Computed values

rev-vdW-DF2//r2SCAN+rVV10 gives the reaction O(g) → O(surface) on O adsorbed on clean ZrN(100), coverage 7.2 nm⁻² (0.84 nm² surface cell) (remark: not checked against measurements; a rebuilt layer, which a real surface needn't reach; the slab may be too thin) a mean reaction energy (from zero up to this coverage) of -7.07 eV. RPBE//r2SCAN+rVV10 gives the reaction HF(g) → HF(surface, split or whole) on restructured a-SiO2 with OH groups after adsorption of 1.4 HF molecules per nm² (1.45 nm² surface cell) (remark: not checked against measurements; a rebuilt layer, which a real surface needn't reach; one patch of a glass that a learned potential made) a mean reaction energy (from zero up to this coverage) of -0.80 eV and a mean reaction energy (from 0.7 per nm² up to this coverage) of -0.73 eV. RPBE//r2SCAN+rVV10 gives the reaction O(surface) + 2 HF(g) → 2 F(surface) + H2O(g) on fluorinated anatase TiO2(101) with 5.2 terminal and 5.2 bridging F per nm², after replacement of 5.2 O per nm² by 2 F each (1.16 nm² surface cell) (remark: not checked against measurements; a rebuilt layer, which a real surface needn't reach) a mean reaction energy (from zero up to this coverage) of -0.96 eV and a mean reaction energy (from 3.4 per nm² up to this coverage) of -1.38 eV. rev-vdW-DF2//r2SCAN+rVV10 gives the reaction H(g) → H(surface) on H adsorbed on clean Ru(10-10), coverage 2.2 nm⁻² (0.92 nm² surface cell) (remark: r2SCAN+rVV10 missed its lab check; its electronic state is in doubt; r2SCAN+rVV10's magnetism here may be an artefact) a mean reaction energy (from zero up to this coverage) of -2.98 eV. RPBE//r2SCAN+rVV10 gives the reaction HF(g) → F(surface) + 1/2 H2(g) on initially bare Ir(100), after adsorbing 20.4 F per nm² (1.18 nm² cell) (remark: r2SCAN+rVV10 missed its lab check; a rebuilt layer, which a real surface needn't reach) a mean reaction energy (from zero up to this coverage) of 0.77 eV. RPBE//r2SCAN+rVV10 gives the reaction HCl(g) → HCl(surface, split or whole) on tetragonal SrTiO3(001) (TiO2 termination), clean at the outset, carrying 0.8 adsorbed HCl per nm² (1.21 nm² surface cell) (remark: not checked against measurements) a mean reaction energy (from zero up to this coverage) of -1.38 eV. HSE06//r2SCAN+rVV10 predicts that the reaction Cl(g) → Cl(surface) on Ge(111), with one Cl on each top Ge atom, after adsorbing 9.6 Cl per nm² (1.25 nm² cell) (remark: r2SCAN+rVV10 missed its lab check on metals; a rebuilt layer, which a real surface needn't reach) has a mean reaction energy (from zero up to this coverage) of -2.34 eV. rev-vdW-DF2//r2SCAN+rVV10 predicts that the reaction HF(g) → HF(surface, split or whole) on H-passivated 4H-SiC(000-1), one H on each outermost C, after 4.1 HF per nm² have been taken up (0.98 nm² surface cell) (remark: r2SCAN+rVV10 missed its lab check on metals; a rebuilt layer, which a real surface needn't reach; on the hexagonally stacked one of this polytype's two terraces) has a mean reaction energy (from zero up to this coverage) of -1.08 eV and a mean reaction energy (from 3.1 per nm² up to this coverage) of -0.80 eV. RPBE//r2SCAN+rVV10 gives the reaction O(surface) + 2 HF(g) → 2 F(surface) + H2O(g) on initially bare monoclinic WO3(001), after replacing 2.8 O per nm² by 2 F each (1.08 nm² cell) (remark: not checked against measurements) a mean reaction energy (from zero up to this coverage) of -0.17 eV and a mean reaction energy (from 1.8 per nm² up to this coverage) of -0.31 eV. RPBE//r2SCAN+rVV10 predicts that the reaction O(surface) + H2S(g) → S(surface) + H2O(g) on initially bare α-MoO3(010), after replacing 0.8 O per nm² by S (1.29 nm² surface cell) (remark: not checked against measurements; the slab may be too thin) has a mean reaction energy (from zero up to this coverage) of 0.06 eV. RPBE//r2SCAN+rVV10 gives the reaction O(g) → O(surface) on initially bare Si-Co-Si-trilayer-terminated CoSi2(111) after adsorption of 3.6 O per nm² (1.10 nm² surface cell) (remark: not checked against measurements; a rebuilt layer, which a real surface needn't reach) a mean reaction energy (from zero up to this coverage) of -6.01 eV. rev-vdW-DF2//r2SCAN+rVV10 predicts that the reaction HF(g) → F(surface) + 1/2 H2(g) on F adsorbed on clean Au(100), coverage 17.8 nm⁻² (1.34 nm² surface cell) (remark: r2SCAN+rVV10 missed its lab check; a rebuilt layer, which a real surface needn't reach) has a mean reaction energy (from zero up to this coverage) of 1.08 eV. RPBE//r2SCAN+rVV10 gives the reaction Br(surface) + HF(g) → F(surface) + HBr(g) on silicon (100)-(2×1) with a single bromine on each dimer atom, after 6.8 Br per nm² are replaced by fluorine (1.18 nm² surface cell) (remark: r2SCAN+rVV10 missed its lab check on metals) a mean reaction energy (from zero up to this coverage) of -0.24 eV and a mean reaction energy (from 5.1 per nm² up to this coverage) of -0.15 eV. r2SCAN+rVV10 gives the reaction O(g) → O(surface) on O adsorbed on clean InP(110), coverage 0.7 nm⁻² (1.47 nm² surface cell) (remark: this method missed its lab check on metals; this coverage is unstable against its neighbours, or a lower structure was missed) a mean reaction energy (from zero up to this coverage) of -4.54 eV. HSE06//r2SCAN+rVV10 gives the reaction HF(g) → HF(surface, split or whole) on AlN(0001), with NH2 on three in four of the top Al atoms and NH3 on the rest, after adsorbing 2.0 HF per nm² (1.00 nm² cell) (remark: not checked against measurements; the polar slab has an unscreened field) a mean reaction energy (from zero up to this coverage) of -1.72 eV and a mean reaction energy (from 1.0 per nm² up to this coverage) of -1.70 eV. r2SCAN+rVV10 predicts that the reaction 1/2 H2(g) → H(surface) on Si0.5Ge0.5(100) p(2×2) buckled-dimer surface with 6.5 H atoms nm⁻² adsorbed on the initially clean surface (1.23 nm² surface cell) (remark: this method missed its lab check on metals; one random arrangement of the alloy) has a mean reaction energy (from zero up to this coverage) of -0.85 eV and a mean reaction energy (from 4.9 per nm² up to this coverage) of -0.90 eV.